Ta2Nb2Mn in I4/mmm, (101) surface, 12.4 Å film; DFT (PBEsol); surface energy σ: 2.93 J m-2
CaSb₂Zn₂ in Amm2, no. 38, (110) slab, 12.2-Å-thick slab; optPBE-vdW (remark: doubtful: the cells may differ in a second way, such as a distortion that only some of them made, so their differences needn't come from the stated change); IP: 4.38 eV
Na5InO4 in Pmmn, (010) surface, 15.2 Å film; HISS (remark: doubtful: it includes the strain energy of another functional's geometry); surface energy σ: 0.76 J m-2
Al₂CLaMn₂ in P4/mmm, no. 123; DFT (r2SCAN) (remark: doubtful: the cell may not be fully relaxed); maximum spin magnetic moment on a single atom: 2.473 Bohr magnetons
Br₂CoO₃Sb₂, substitutional chlorine on the oxygen site (ClO) (site 2 of 2) in a sheet, 1 in every 12 substituted; DFT (PBEsol) (remark: not the ground state); work function φ: 4.19 eV
Ca₄Se₃ in R-3m, no. 166, (10-11) slab, 10.6-Å-thick slab; DFT (r2SCAN); surface energy σ: 0.97 J m-2
In₂OTi₆ in Fm-3m, no. 225; SevenNet-l3i5 (machine-learned potential); formation energy: -0.79 eV atom⁻¹
In₂MgSr₈ in Immm, no. 71, (010) slab, 9.6-Å-thick slab; TM; computed band gap: 0.00 eV